Relaxed structures from a DFT study of a Si vacancy near the interface of Si3N4 on Si(111)

They can include metastable forms and reference structures, such as a clean host or a free molecule. Learned potentials proposed many of the starting structures, and made any amorphous part.

A periodic cell (H50N166Si343, charge +2), relaxed in HSE06:
559
Lattice="11.5491 13.3358 0 -11.5491 13.3358 0 -0.9832 0.6514 26.3475" pbc="T T T"
Si -4.109 19.842 0.446
Si 1.61 3.391 0.49
Si -4.113 6.499 0.454
Si -0.404 6.681 0.47
Si 1.616 16.728 0.49
Si -0.396 20.027 0.455
Si 3.611 6.925 0.565
Si 3.618 20.263 0.56
Si 1.784 23.524 0.648
Si -5.862 10.203 0.71
Si 1.782 10.182 0.659
Si 5.69 10.206 0.712
Si -0.323 13.649 0.716
Si 11.223 13.652 0.726
Si -6.262 16.94 0.696
Si 5.285 16.937 0.704
Si -8.058 13.526 0.765
Si 3.491 13.525 0.77
Si -2.228 10.23 0.923
Si -2.226 23.575 0.92
Si -2.201 3.385 0.995
Si -2.19 16.722 0.973
Si -4.061 13.517 1.139
Si 7.488 13.522 1.146
Si 1.645 5.688 1.181
Si 1.65 19.027 1.173
Si -0.228 22.34 1.246
Si -0.231 8.996 1.256
Si -4.072 8.845 1.381
Si 7.481 8.853 1.383
Si -7.865 9.102 1.449
Si 3.688 9.102 1.452
Si -9.973 12.401 1.486
Si -6.083 12.403 1.537
Si 1.576 12.399 1.488
Si 5.467 12.405 1.544
Si -6.1 19.104 1.51
Si 5.446 19.099 1.526
Si -2.218 5.663 1.596
Si -8.058 15.725 1.556
Si 3.491 15.723 1.566
Si -4.276 15.815 1.58
Si 7.266 15.815 1.606
Si -2.21 19.004 1.571
Si -0.22 2.414 1.714
Si -0.216 15.747 1.703
Si -2.112 12.421 1.783
Si 9.434 12.425 1.794
Si 1.667 5.696 3.66
Si -0.223 9.015 3.714
Si 1.673 19.032 3.654
Si -0.224 22.357 3.704
Si -4.101 8.97 3.78
Si 7.45 8.988 3.784
Si 3.636 9.061 3.811
Si 3.633 22.391 3.809
Si -2.195 5.714 3.936
Si -9.92 12.402 3.856
Si -6.068 12.409 3.873
Si 1.63 12.401 3.859
Si 5.484 12.415 3.884
Si -7.996 15.733 3.897
Si 3.556 15.729 3.911
Si -4.158 15.764 3.917
Si 7.387 15.76 3.943
Si -6.041 19.099 3.866
Si -2.19 19.061 3.903
Si 5.509 19.084 3.889
Si -0.245 2.387 4.023
Si -0.24 15.723 4.01
Si -2.119 12.389 4.062
Si 9.425 12.396 4.075
Si 1.697 7.909 4.533
Si 1.688 21.243 4.528
Si 3.57 4.629 4.611
Si -2.147 7.954 4.621
Si -4.124 11.243 4.561
Si -7.98 11.274 4.601
Si 3.571 11.279 4.607
Si 7.423 11.254 4.592
Si -0.231 17.973 4.628
Si 3.562 17.959 4.632
Si -2.147 21.295 4.607
Si -0.226 4.633 4.657
Si -6.027 7.957 4.672
Si 5.527 7.965 4.669
Si -0.214 11.211 4.679
Si -9.876 14.599 4.735
Si -6.063 14.629 4.672
Si -2.215 14.642 4.715
Si 1.669 14.598 4.74
Si 5.485 14.629 4.706
Si 9.332 14.645 4.744
Si -4.128 17.98 4.66
Si 7.418 17.966 4.716
Si -0.216 24.55 4.676
Si 1.694 7.914 6.929
Si -4.141 11.242 6.931
Si -7.97 11.275 6.944
Si 1.682 21.246 6.924
Si -0.251 4.611 7.025
Si 3.578 4.616 6.995
Si -2.172 7.942 6.987
Si -6.041 7.951 7.025
Si 5.514 7.968 7.021
Si -0.233 11.274 7.019
Si 3.586 11.283 6.951
Si 7.406 11.287 6.966
Si -6.06 14.635 7.017
Si 3.574 17.938 7.022
Si -4.112 17.981 6.987
Si -0.257 17.958 6.992
Si -2.177 21.288 6.971
Si -0.24 24.613 7.015
Si -4.113 4.62 7.059
Si -9.877 14.613 7.08
Si -2.201 14.627 7.059
Si 1.671 14.614 7.086
Si 5.504 14.63 7.056
Si 9.332 14.625 7.091
Si 1.691 10.147 7.719
Si -2.195 10.185 7.712
Si -2.203 23.52 7.704
Si 1.679 23.479 7.71
Si -4.115 6.847 7.793
Si -0.231 6.831 7.76
Si 3.612 6.814 7.799
Si -6.06 10.189 7.784
Si 5.494 10.197 7.795
Si -11.815 13.519 7.835
Si -7.944 13.471 7.78
Si -4.149 13.489 7.761
Si -0.269 13.515 7.834
Si 3.602 13.477 7.798
Si -6.006 16.867 7.794
Si -2.214 16.852 7.799
Si 3.591 20.148 7.799
Si -4.114 20.188 7.78
Si -0.251 20.165 7.755
Si -2.189 3.503 7.863
Si 1.672 3.512 7.852
Si 7.401 13.496 7.862
Si 1.63 16.851 7.851
Si 5.519 16.853 7.861
Si -2.219 10.185 10.036
Si 1.689 10.177 10.042
Si -2.205 23.531 10.026
Si 1.673 23.512 10.031
Si -4.14 6.825 10.139
Si -0.235 6.822 10.105
Si -6.045 10.183 10.145
Si -4.177 13.227 10.094
Si -7.936 13.477 10.112
Si 3.612 13.475 10.131
Si -2.401 16.825 10.138
Si -5.792 16.852 10.14
Si -0.265 20.137 10.104
Si -4.14 20.204 10.134
Si -2.19 3.482 10.237
Si 1.727 3.517 10.229
Si 3.644 6.761 10.167
Si 5.484 10.205 10.159
Si -11.811 13.56 10.204
Si -0.264 13.567 10.206
Si 1.546 16.863 10.229
Si 5.534 16.851 10.245
Si 3.611 20.121 10.166
Si 7.389 13.49 10.255
Si -0.253 9.088 10.723
Si -0.274 22.406 10.712
Si 3.568 9.013 10.84
Si -4.107 9.063 10.848
Si -7.777 15.696 10.835
Si 3.549 15.704 10.834
Si -4.11 22.432 10.837
Si 3.543 22.368 10.834
Si -2.192 5.74 10.872
Si -9.87 12.396 10.867
Si -2.164 12.399 10.931
Si 1.685 12.398 10.887
Si 9.367 12.379 10.88
Si -2.25 19.053 10.878
Si 1.696 5.754 11.011
Si 1.652 19.096 11.016
Si -0.239 2.446 11.116
Si -6.124 12.38 11.134
Si 5.46 12.376 11.113
Si -0.455 15.784 11.126
Si -5.948 19.034 11.112
Si 5.536 19.063 11.109
Si 7.437 15.688 11.161
Si -0.297 9.091 13.01
Si -0.303 22.406 12.999
Si -7.911 15.687 13.136
Si 3.58 15.698 13.129
Si 3.46 22.375 13.146
Si -2.2 5.796 13.192
Si 3.463 9.046 13.153
Si -4.162 9.066 13.164
Si 9.366 12.348 13.201
Si -9.897 12.446 13.2
Si 1.658 12.457 13.225
Si -2.218 19.102 13.209
Si -4.162 22.421 13.153
Si -2.216 12.379 13.263
Si 1.763 5.804 13.397
Si 1.757 19.143 13.404
Si 5.388 12.324 13.548
Si -0.297 2.571 13.55
Si -6.164 12.303 13.573
Si 7.457 15.642 13.636
Si -0.357 15.909 13.575
Si -5.966 19.069 13.571
Si 5.586 19.069 13.553
Si -2.189 8.035 13.883
Si -0.213 11.266 13.903
Si -2.206 21.365 13.877
Si -0.22 24.585 13.885
Si -6.131 8.086 13.999
Si 5.428 8.102 14.002
Si -4.122 11.227 14.033
Si 7.439 11.253 14.015
Si -9.88 14.698 14.008
Si 1.643 14.712 14.027
Si 1.518 8.063 14.077
Si -7.918 17.812 14.097
Si 3.633 17.823 14.088
Si 1.508 21.401 14.072
Si -0.26 5.029 14.208
Si -8.186 11.113 14.164
Si 3.385 11.12 14.18
Si -0.265 18.373 14.226
Si -3.921 4.65 14.338
Si 9.527 14.4 14.294
Si 5.303 14.554 14.338
Si -2.028 14.4 14.445
Si -6.274 14.51 14.424
Si -3.938 18.037 14.452
Si -4.169 15.607 14.731
H -3.949 11.042 15.507
H 7.623 11.058 15.484
N -1.868 8.213 15.597
N -6.172 8.709 15.613
N 5.396 8.708 15.622
N 0.169 11.193 15.633
N -1.884 21.548 15.591
N 0.14 24.566 15.618
N -9.602 14.766 15.719
N 1.936 14.813 15.734
N -8.044 17.198 15.698
N 3.529 17.224 15.69
N -0.55 5.864 15.818
N 1.041 8.412 15.801
N 3.011 10.442 15.819
N -8.556 10.461 15.805
H 7.097 15.471 15.797
N -0.537 19.208 15.843
N 1.024 21.778 15.789
N -1.624 13.521 15.923
N 9.834 13.583 15.852
N -3.46 4.794 16.027
H -2.177 9.103 15.972
H -2.216 22.429 15.97
N -6.816 14.549 16.137
N 4.771 14.573 16.064
N -3.449 18.277 16.138
H -5.422 8.362 16.205
H 6.177 8.4 16.195
Si -0.424 7.604 16.318
Si 1.348 10.08 16.33
Si -8.251 15.571 16.337
Si 3.339 15.59 16.307
Si -0.432 20.967 16.316
Si 1.32 23.452 16.315
H -10.031 14.087 16.354
H 1.547 14.116 16.37
Si -1.841 5.005 16.641
Si -7.247 9.588 16.62
Si 4.316 9.57 16.639
N -4.417 15.661 16.598
H -0.37 16.452 16.591
H -0.297 3.19 16.683
Si -0.511 12.343 16.706
Si -1.8 18.373 16.703
Si -0.595 25.736 16.657
N 7.157 15.573 16.807
N -1.273 3.39 16.859
H -3.504 15.389 16.949
N -1.304 16.718 16.879
Si -2.702 13.258 17.245
Si 8.756 13.368 17.198
N 7.036 13.009 17.266
N -4.457 13.051 17.269
Si 7.106 17.267 17.26
Si -4.448 17.393 17.296
Si -7.575 17.722 17.286
Si 4.032 17.734 17.28
Si -5.619 14.488 17.374
Si 5.938 14.484 17.375
H 3.238 7.627 17.522
H -3.358 7.91 17.536
N -5.961 17.919 17.496
N 5.637 17.947 17.5
H 3.244 20.98 17.507
H -3.346 21.113 17.549
H -8.041 12.432 17.561
H 3.536 12.411 17.599
H 1.974 5.468 17.692
N -6.322 10.599 17.657
N 5.233 10.56 17.695
N -1.813 11.857 17.723
N -10.905 13.06 17.719
H 2.008 18.778 17.67
N -1.887 25.249 17.662
N 3.672 8.502 17.799
N 0.702 13.037 17.751
N 3.67 21.859 17.788
N -8.328 16.213 17.908
N 3.266 16.216 17.888
N 2.919 5.538 18.046
N -0.702 8.154 18.047
N 0.998 10.393 18.029
Si -4.93 11.522 18.035
Si 6.623 11.502 18.044
N 2.947 18.873 18.037
N -0.705 21.498 18.045
N 0.989 23.745 18.013
N -1.988 5.82 18.151
H -11.253 13.888 18.196
H 0.377 13.887 18.199
N -1.898 19.123 18.244
Si -1.906 2.714 18.291
Si -2.275 7.446 18.395
N -2.196 14.393 18.421
N 9.383 14.377 18.433
Si -1.854 16.065 18.353
Si -2.246 20.753 18.438
N -3.699 10.375 18.537
N 7.862 10.353 18.527
N 3.243 12.14 18.531
N -8.333 12.166 18.495
N -3.376 3.614 18.639
N -3.397 16.909 18.633
Si -9.999 11.944 18.701
Si 1.587 11.909 18.735
H -1.535 5.369 18.936
H -1.265 18.76 18.946
Si 0.095 9.327 19.05
N -6.392 14.802 19.004
N 5.13 14.762 19.012
Si 0.092 22.685 19.037
Si -2.302 24.553 19.138
H 0.138 3.526 19.164
Si 4.476 11.146 19.201
Si -7.097 11.172 19.164
Si -2.297 11.185 19.185
H 0.221 16.761 19.236
Si -7.109 8.392 19.298
Si 4.448 8.379 19.309
N -0.6 2.892 19.436
N -5.419 8.117 19.37
N -5.409 21.444 19.375
N -5.665 12.096 19.458
N 5.906 12.061 19.492
H -4.229 14.405 19.532
H 7.327 14.412 19.539
Si -7.792 15.908 19.463
Si 3.773 15.9 19.451
N -0.581 16.206 19.498
Si -4.206 9.255 19.677
Si 3.085 18.921 19.747
Si -4.196 22.589 19.681
Si 3.076 5.583 19.757
Si 8.687 14.003 19.943
H -9.905 15.088 19.924
N -3.075 7.783 19.992
N -1.201 10.128 20.03
Si -2.879 14 19.954
H 1.755 14.846 19.959
N -3.061 21.12 20.01
N -1.196 23.498 20.002
N 3.71 20.473 20.145
Si -3.759 4.175 20.175
N 3.714 7.124 20.156
Si -5.963 13.601 20.164
Si 5.586 13.58 20.17
Si -3.749 17.503 20.185
N -4.94 5.416 20.293
N -7.412 9.831 20.253
N 4.138 9.805 20.28
N -2.951 12.326 20.325
N 8.596 12.327 20.312
N -7.476 17.505 20.265
N 4.065 17.502 20.273
N -4.926 18.748 20.279
N 1.192 22.346 20.345
N 1.194 8.996 20.36
N -10.041 11.974 20.433
N 1.534 6.107 20.547
Si -4.72 7.015 20.472
N 1.518 11.953 20.461
N -9.101 15.324 20.499
N 2.469 15.321 20.499
N 1.532 19.453 20.535
Si -4.706 20.35 20.478
Si 2.211 7.686 20.842
H -2.47 7.886 20.811
Si 2.207 21.034 20.828
H -2.47 21.237 20.84
N -2.265 4.524 20.933
N -2.258 17.849 20.933
Si -1.178 3.155 21.009
Si -1.169 16.482 21.076
N -4.342 9.938 21.213
N 7.209 9.932 21.216
N -7.175 12.97 21.248
N -2.394 15.149 21.151
N 9.167 15.152 21.153
N -4.778 16.574 21.23
N 6.771 16.574 21.229
Si -6.035 17.757 21.222
Si 5.509 17.751 21.226
N 4.381 12.935 21.266
Si 1.37 10.473 21.389
Si 1.367 23.83 21.364
Si -8.781 12.524 21.605
Si 2.782 12.497 21.635
N -4.978 13.994 21.559
N 6.571 13.99 21.566
Si -3.801 11.54 21.727
Si 7.746 11.546 21.71
N 0.335 3.911 21.788
Si -1.331 10.081 21.805
N 0.362 17.26 21.797
Si -1.328 23.444 21.78
Si 0.664 5.571 21.911
Si 0.682 18.919 21.91
Si 3.776 9.639 22.047
Si -7.777 9.662 22.022
Si -3.946 15.299 21.977
Si 7.61 15.298 21.971
N -5.016 7.356 22.145
N -5.007 20.686 22.146
Si -9.474 15.306 22.212
Si 2.095 15.302 22.21
N -8.801 10.95 22.322
N 2.727 8.257 22.387
N 2.748 10.925 22.354
N 2.728 21.614 22.371
Si -2.118 5.037 22.523
N -0.838 6.204 22.529
Si -4.944 8.977 22.544
N 0.154 10.422 22.531
Si -2.11 18.382 22.516
N -0.828 19.543 22.526
Si -4.936 22.31 22.547
N 0.157 23.779 22.514
N -2.421 11.158 22.609
Si -6.061 13.141 22.561
Si 5.497 13.134 22.571
N -2.421 24.505 22.596
N -1.928 22.037 22.75
N -1.94 8.689 22.772
N -9.116 13.686 22.76
N 2.438 13.679 22.767
N -6.347 18.322 22.867
N 5.195 18.322 22.873
N -5.016 11.897 22.999
N 6.54 11.888 23.003
H 2.599 5.476 23.123
N 5.09 9.544 23.071
N -6.467 9.561 23.052
H 2.621 18.839 23.111
N -10.945 15.259 23.191
N 0.615 15.26 23.184
N -3.486 5.513 23.323
N 1.682 5.882 23.291
N -8.212 16.036 23.25
N 3.342 16.032 23.256
N -1.587 16.916 23.348
N -3.477 18.846 23.318
N 1.701 19.238 23.285
N -1.6 3.608 23.396
Si -5.084 6.112 23.391
Si -5.077 19.445 23.391
Si 0.097 3.525 23.49
Si 0.12 16.865 23.489
Si -1.056 20.819 23.649
Si -1.066 7.467 23.664
N -3.734 15.237 23.667
N 7.812 15.242 23.668
Si 1.969 7.538 23.782
Si -2.644 9.916 23.802
Si 1.982 20.895 23.773
Si -2.635 23.26 23.784
N -6.583 13.91 24.002
N 4.971 13.907 24.012
Si -8.248 14.418 24.024
Si 3.308 14.415 24.03
Si -7.145 17.189 24
Si 4.404 17.191 24.008
N 0.423 8.2 24.146
N -4.266 9.537 24.078
Si -5.604 10.659 24.065
Si 5.957 10.654 24.071
N 0.432 21.553 24.131
N -4.25 22.869 24.077
Si 0.189 9.934 24.19
Si 0.195 23.288 24.172
Si -2.423 2.668 24.586
Si -5.189 14.859 24.559
Si 6.362 14.864 24.562
Si -2.409 15.998 24.569
N -1.379 10.159 24.92
Si 0.597 15.048 24.892
Si -10.958 15.051 24.899
N -5.939 16.319 24.873
N 5.605 16.32 24.885
N -1.373 23.506 24.905
Si -3.191 5.699 25.005
H 3.895 7.989 24.966
H -9.523 11.204 24.962
H 2.024 11.183 24.97
Si -3.177 19.043 24.999
H 3.905 21.339 24.966
N -1.865 6.868 25.14
N -4.8 19.784 25.149
N -1.855 20.216 25.124
N 0.631 3.492 25.161
N -4.81 6.45 25.155
N 2.962 7.65 25.173
H -6.605 12.252 25.216
H 4.958 12.252 25.216
N 0.631 16.829 25.159
H -5.255 16.993 25.211
H 6.29 16.992 25.226
N 2.972 21 25.169
N 1.13 10.824 25.275
H -1.415 11.09 25.315
N -1.187 14.805 25.338
H -8.157 18.913 25.314
H 3.386 18.911 25.321
N 1.135 24.172 25.264
H -1.414 24.436 25.301
N -1.193 1.473 25.35
N -6.485 11.252 25.376
N 5.073 11.251 25.379
N -9.383 14.332 25.378
N 2.167 14.333 25.382
N -7.658 18.035 25.386
N 3.884 18.032 25.395
N -3.003 4.035 25.595
H -3.894 13.304 25.598
H 7.667 13.324 25.608
N -2.972 17.373 25.573
H -3.405 11.264 25.832
H 8.148 11.277 25.831
N -4.48 14.086 25.857
N 7.077 14.104 25.865
